Computed values

We ran HSE on Si substituting for Al in a stack of amorphous Al2O3 sandwiched between TaN(001) electrodes, with 4.8 nm⁻² of excess O (2.9 Å from the outermost electrode plane at interface 1, site bonded to 4 O, 8.0×10¹³ cm⁻²) (remark: one site in one model) and found that its number of Bader electrons that the electrode gains from the defect is 0.42 and its Bader charge of the Si atom is 3.28 e.
We ran PBEsol ΔSCF on r2SCAN+rVV10 geometries on a Si atom (in ClHSi; bonded to H and Cl, and to 2 O of the surface) of the adsorbed product of the step O-H* + O-SiHCl2* → (O)2SiHCl* + HCl (earlier: SiHCl3 binds at O-H and loses Cl as HCl) on am-InGaZnO4 with a surface OH concentration of 6.9 per nm² (adsorption density 0.86 nm⁻²) (remark: not checked against measurements; one small patch, and a learned potential made the glass; the surface is metastable, as it has a lower form; the product may have lower forms) and found that its core-level Si 2p3/2 binding-energy shift (relative to Si bonded to H and 3 Cl in gaseous SiHCl3) is -2.72 eV.
When the reaction Hf-O + H2 → Hf-H + H-O of one molecule with one Hf-O bond in HfSiO4 glass (local geometry of one site picked for low-energy transition and final states: 1.94 Å bond from the attacked Hf (7 O ligands) to the leaving O (bound to 2 Hf, 122° apart)) is calculated with r2SCAN+rVV10 (remark: a learned potential made the glass; other bonds change too; the attacked bond doesn't fully break), the zero-point correction to the transition-state energy (relative to the free gas and the empty glass) is 0.13 eV and the zero-point correction to the reaction energy (from the free gas and the empty glass) is 0.25 eV.
When a surface Al atom (bonded to 6 Ni and 2 Al, and to O of the adsorbate; 0.4 Å above the adsorbate-free surface's top heavy atom) beside intact adsorbed SiMe3(OMe) on clean NiAl(110) surface (adsorption density 1.08 nm⁻²) is calculated with RPBE ΔSCF on r2SCAN+rVV10 geometries (remark: its lab check passed, but had no case like this), the core-level Al 2p3/2 binding-energy shift (relative to the substrate's own line) is 0.44 eV.
When an N atom (in H4HfN2; bonded to 2 H and Hf; accepting an H bond from N; one of 2 alike) of the adsorbed product of the step N-H* + N-Hf(NH2)3* → (N)2Hf(NH2)2* + NH3 (earlier: HfCl4 binds at N-H and loses Cl as HCl, then NH3 replaces the grafted group's Cl with NH2, releasing HCl (three times)) on AlN(10-10), with one NH2 on each top Al and one H on each top N (coverage 1.08 per nm²) is calculated with r2SCAN ΔSCF on r2SCAN+rVV10 geometries (remark: its lab check passed, but had no case like this; the product may have lower forms), the core-level N 1s binding energy (from the vacuum level of the adsorbate-free surface, calibrated to one measured line) is 402.22 eV, the core-level N 1s binding-energy shift (relative to the substrate's own line) is 1.35 eV, the initial-state part of the N 1s shift (relative to the substrate's own line) is 0.47 eV and the final-state (screening) part of the N 1s shift (relative to the substrate's own line) is 0.88 eV.
We ran HSE on hydrogen interstitial close to the amorphous HfO2/amorphous In3GaZn2O8 interface (0.1 Å deep in the amorphous HfO2 measured from interface #2, number of bonds: 1 to O for charge +1 e, 1 to Hf and 1 to In for charge -1 e) (remark: one site in one model; its depth differs with its charge; this method missed its lab check) and found that its effective correlation energy U (charge 0) is -4.13 eV.
We ran optB88-vdW//rev-vdW-DF2 on the elementary step CH2C(O)NC* + * → CHC(O)NC* + H* on Ru(10-15) (remark: the same calculation in rev-vdW-DF2 missed its lab check) and found that its activation barrier from the adsorbed reactant is 0.91 eV.
We ran r2SCAN+rVV10 on one Ne atom in ZrO2 glass (saddle point at a single cell's diffusion bottleneck, in an Zr4O4 ring, centered 0.75 Å from the closest atom of the guest-free glass, closest contact d(Ne–O) = 2.28 Å) (remark: a learned potential made the glass; bonds of the glass change) and found that its Bader charge of Ne is -0.06 e, its largest displacement of an atom of the glass is 2.21 Å and its strain energy of the glass is 1.66 eV.
We ran optB88-vdW//r2SCAN+rVV10 on the reaction O-H* + HfCp(OMe)3 → O-Hf(OMe)3* + CpH (HfCp(OMe)3 = (cyclopentadienyl)trimethoxohafnium) on amorphous HfO2 film surface with an areal OH density of 6.7/nm² (in-plane cell area 1.19 nm²) (remark: not checked against measurements; one patch of a glass that a learned potential made) and found that its reaction energy (from the separated reactants to the adsorbed products) is -2.14 eV, its reaction energy (from the separated reactants to the separated products) is -1.67 eV, its reaction energy (from the separated reactants to the separated products, with the surface annealed) is -1.79 eV and its desorption energy of the gaseous product is 0.47 eV.
We ran r2SCAN+rVV10 on MoCl5 adsorbed on a full inhibitor layer of benzenethiol (bound by PhSH → C6H5* + S* + ½ H2; 2.0 per nm²) on clean tungsten (110) surface (in-plane cell area 1.48 nm²) (remark: the inhibitors move aside, over an unknown barrier) and found that its shortest distance from the molecule's Cl to the surface's W is 2.46 Å, its shortest distance from the molecule's Mo to an inhibitor's C is 2.30 Å, its height of the precursor's Mo above the undisturbed layer's top heavy atom is 0.6 Å and its net Bader charge of the adsorbed molecule is -1.25 e.
When the complex formed by hydrogen in an interstitial position and a boron-for-gallium substitution in zinc-blende GaAs (most stable configuration of each charge state) is calculated with DD-r2SCAN, the relaxation volume (charge -1, Fermi level at the valence band top) is -12.1 Å³, the relaxation volume (charge -1, Fermi level at the conduction band bottom) is -30.2 Å³, the slope of the formation energy with tensile biaxial strain in the (001) plane (charge -1, Fermi level at the valence band top) is 65 meV/%, the slope of the formation energy with tensile strain under uniaxial stress along [110] (charge -1, Fermi level at the valence band top, minimum over orientations) is -1 meV/% and the slope of the formation energy with tensile strain under uniaxial stress along [110] (charge -1, Fermi level at the valence band top, maximum over orientations) is 65 meV/%.
We ran PBE0-D3(BJ)//ωB97X-D3(BJ) on the gas-phase ligand exchange Al(CH3CH(CH3)O)(CH3)2 + Si2H6 → AlH(CH3CH(CH3)O)(CH3) + CH3SiH2SiH3 (remark: not checked against measurements) and found that its activation enthalpy at 298 K (from separated reactants, singlet path) is 83.5 kJ/mol.
When the reaction Ti(CH3CH(CH3)O)4(g) + 3/2 [AlI3]2(g) + 5/2 H2(g) → Al3Ti(s) + 4 CH3C(CH3)O(g) + 9 HI(g) is calculated with ωB97M-V with measured sublimation enthalpies and rev-vdW-DF2's formation energy of the solid (remark: this method missed its lab check), the reaction enthalpy at 298 K is 14.43 eV.
When an O atom (bonded to 2 In and 1 Zn; 3.09 Å from the defect) at an O vacancy (charge 0; the missing O was bonded to 1 In and 3 Zn; nearest metals Zn at 1.5 Å, Zn at 1.6 Å, In at 2.0 Å, Zn at 3.1 Å and Ga at 3.6 Å) in amorphous In-Ga-Zn oxide (In:Ga:Zn = 2:1:2) is calculated with LAK on r2SCAN geometries (remark: such values missed their lab check; a learned potential made the glass), the quadrupole coupling C_Q of ¹⁷O is 4.79 MHz.
When cyclo[CH2CH2CH2CH2CH2CH2CHCH]* on Al/Ir-terminated IrAl(110) is calculated with detailed balance with unit sticking on r2SCAN+rVV10//rev-vdW-DF2 (remark: the same calculation in rev-vdW-DF2 missed its lab check on binding energies), the log10 of the desorption rate constant in s⁻¹ (200 °C) is -0.9, the log10 of the desorption rate constant in s⁻¹ (300 °C) is 2.4 and the log10 of the desorption rate constant in s⁻¹ (400 °C) is 4.7.
We ran transition-state theory on HSE06-D3(BJ)//r2SCAN+rVV10 on the reaction [CHO2]* + Ru(EtCp)2 → EtCp* + [CHO2]Ru(EtCp) (Ru(EtCp)2 = bis(ethylcyclopentadienyl)ruthenium) at a full inhibitor layer of HCOOH (bound by HCOOH + OH* → CHO2* + H2O; 1.4 per nm²), less one molecule per cell, on methylated a-SiO2 representing SiOCH, with surface densities of 2.8 nm⁻² for Si-CH3 and 1.4 nm⁻² for OH (1.45 nm² supercell, gas pressure 10 Pa) (remark: not checked against measurements; from a constrained structure, not a true saddle; one patch of a glass that a learned potential made; the slab may have a lower form; with estimated vibrations) and found that its log10 of the rate constant of the reaction from the adsorbed state in s⁻¹ (250 °C) is -22.4.
When an isolated pair of neutral H and Ne atoms (lowest electronic state found, relative to the separate atoms) is calculated with scalar-relativistic Hartree-Fock (remark: not checked against measurements), the interaction energy (1.2 Å apart) is 2.310 eV, the interaction energy (1.3 Å apart) is 1.745 eV, the interaction energy (1.4 Å apart) is 1.307 eV, the interaction energy (1.5 Å apart) is 0.972 eV, the interaction energy (1.6 Å apart) is 0.719 eV and the interaction energy (1.8 Å apart) is 0.388 eV.
When an isolated pair of neutral Rb and Nb atoms (lowest electronic state found, spin-unrestricted) is calculated with scalar-relativistic r2SCAN, the net number of unpaired spins (0.7 Å apart) is 2, the net number of unpaired spins (0.8 Å apart) is 2, the net number of unpaired spins (0.9 Å apart) is 2, the net number of unpaired spins (1 Å apart) is 2, the net number of unpaired spins (1.1 Å apart) is 0.00 and the net number of unpaired spins (1.2 Å apart) is 0.00.
We ran r2SCAN+rVV10//rev-vdW-DF2 on the reaction of adsorbed cyclo[CCCH2CHCCHCHCH2] with adsorbed O to adsorbed cyclo[CCCH2CHCCCHCH2] and OH on Rh(211) (remark: not checked against measurements; the slab's lower magnetic state isn't used) and found that its reaction energy (each species adsorbed separately) is -0.52 eV.
We ran r2SCAN+rVV10 on a C atom (bonded to F, and to O and Ir of the surface) of intact adsorbed CF on Ir(111) with a quarter monolayer of O adsorbed at fcc hollows in a (2×2) pattern (adsorption density 0.98 nm⁻²) (remark: at best metastable, as a reacted form is lower; a bond of the surface opens) and found that its bond length C-F is 1.32 Å, its bond length C-O (to the surface) is 1.25 Å, its bond length C-Ir (to the surface) is 1.96 Å and its height above the adsorbate-free surface's top heavy atom is 0.7 Å.
When the third saddle point on the path by which water, aided by NH3, cleaves the Si–N bond of the silicon nitride model compound Si(NH2)2(OH)-NHSiH3 in aqueous solution (3 further explicit waters, etchant at 1 mol/L, associative path; at this point: H transfer) is calculated with ωB97M-V/SMD//B3LYP-D4, the Si-N Wiberg bond order (bond to the leaving group) is 0.50, the intrinsic atomic orbital charge on the central Si is 1.77 e and the intrinsic atomic orbital charge on the leaving N is -1.04 e.
When the first transition state in the aqueous cleavage of the Si-O bond of Si(OSiH3)2(CH3)-OSiH3 (a cluster model of a low-k organosilicate) by water (helped by ethylenediamine) (3 further explicit waters, etchant at 1 mol/L, associative path; at this point: Si-O forms and H transfer) is calculated with ωB97M-V/SMD//B3LYP-D4, the Si-O Wiberg bond order (bond to the leaving group) is 0.65, the intrinsic atomic orbital charge on the central Si is 1.76 e, the intrinsic atomic orbital charge on the leaving O is -0.99 e and the Si-O Wiberg bond order (forming bond) is 0.42.
When a cadmium-for-silicon substitution in zinc-blende SiC (charge -2, defect conc. 1E20 cm-3, w/o free-carrier scattering) is calculated with HSE06 (partly with r2SCAN force constants) + T-matrix and Boltzmann transport (remark: the same calculation in r2SCAN missed its lab check on dopants that give free carriers; may not be converged in the phonon mesh; from a small supercell, whose images affect the defect strongly), the lattice thermal conductivity at 300 K (with only the defect's mass change) is 220 W/(m K).
When the reaction Si-O + HCl → Si-Cl + H-O of one molecule with one Si-O bond in low-k organosilicate glass (SiCOH) with a 1:3 CH3:Si ratio (Si30C10O55H30 supercell) (attack at the Si of one SiO3C1 unit, 1.65 Å bond picked for low saddle-point energy, leaving O shared by 2 Si with a bridging angle of 122°) is calculated with r2SCAN on r2SCAN+rVV10 geometries (remark: the same calculation in r2SCAN+rVV10 missed its lab check on reaction energies; the glass is a bond-switching model), the reaction energy (from the free gas and the empty glass, negative if favourable) is 0.39 eV.
When the gas-phase dissociative ionization e⁻ + SeHPh → SeH⁺ + Ph + 2 e⁻ is calculated with CCSD(T)//ωB97X-D3(BJ) (remark: not checked against measurements), the thermochemical threshold energy at 0 K is 12.93 eV.
When the gas-phase reaction SiH3(NHEt) → SiH4 + HN=CHMe is calculated with PBE0-D3(BJ) (remark: not checked against measurements), the activation enthalpy at 298 K (one step) is 300.8 kJ/mol and the activation entropy at 298 K and 1 bar (one step) is -15 J/(mol K).
We ran scalar-relativistic MP2 on the argon–rhodium neutral-atom pair in isolation (pair energy minus the sum of the isolated-atom energies, lowest state found) (remark: not checked against measurements) and found that its interaction energy (2.2 Å apart) is -0.100 eV, its interaction energy (2.6 Å apart) is 0.219 eV, its interaction energy (2.8 Å apart) is 0.114 eV and its interaction energy (3 Å apart) is 0.053 eV.
We ran harmonic transition-state theory on r2SCAN+rVV10//rev-vdW-DF2 on the surface reaction SiIN(C(CH3)(NCH(CH3)2))(CH(CH3)2)(ads) → iPr-amd(ads) + SiI(ads) on the Ni/Si termination of NiSi(111) (iPr-amd: N,N'-diisopropylacetamidinate) (remark: the same calculation in rev-vdW-DF2 missed its lab check on barriers; the saddle has no imaginary mode on a rigid slab; the saddle is mainly another motion than the bond's breaking) and found that its log10 of the backward rate constant in s⁻¹ (300 °C, per site at unit coverages) is 0.6.
We ran r2SCAN+rVV10 on an antiparallel bilayer of PtS2 in AbC AcB stacking (under a vertical pressure of 2 GPa, sites lettered from the bottom, anions in capitals) (remark: not checked against measurements) and found that its interlayer spacing between the facing atomic planes is 2.688 Å, its electrostatic potential step (vacuum above minus below) is 134.7 mV, its interlayer shear mode of rigid layers is 24.8 cm-1, its interlayer breathing mode of rigid layers is 40.2 cm-1, its mean electrostatic potential at the upper layer's atoms minus the lower's is 125.3 mV and its electron transfer from the lower layer to the upper is -5.21 ×10¹² cm⁻².
We ran HISS on interstitial H near the interface of SiO2 on Si(111) (2.5 Å into the Si from interface 2, bonded to 2 Si at charge +1, bonded to 1 Si at charge -1) (remark: one site in one model; shallow levels aren't counted) and found that its stable charge with the Fermi level at the VBM of Si is 1 e and its stable charge with the Fermi level at the CBM of Si is -1 e.
We ran r2SCAN + Boltzmann transport with a constant mean free path on Li2CdSn (space group Fm-3m) (r2SCAN-relaxed structure) (remark: this method missed its lab check; the lattice has imaginary phonons at 295 K in one or more functionals; the mean Hall coefficient's sign depends on the scattering that is assumed; the bands' parts of the mean Hall coefficient nearly cancel, so unequal scattering could change even its sign) and found that its ordinary weak-field Hall coefficient at 295 K (negative if electron-like) is 1.26 ×10⁻¹⁰ m³/C.
When charge-compensated Sr-doped tetragonal Hf0.5Zr0.5O2 (P42/nmc) with Sr on 3.12% of cation sites and vacancies on 1.56% of O sites (zero external stress, random alloy modelled by one Zr16Hf15SrO63 SQS) is calculated with HSE (remark: the same calculation in r2SCAN+rVV10 missed its lab check; the tetragonal cell is distorted, and is tetragonal only on average; functionals disagree widely), the mean static permittivity (at fixed strain) is 31.5, the lowest principal static permittivity (at fixed strain) is 21.3, the middle principal static permittivity (at fixed strain) is 34.9 and the highest principal static permittivity (at fixed strain) is 38.4.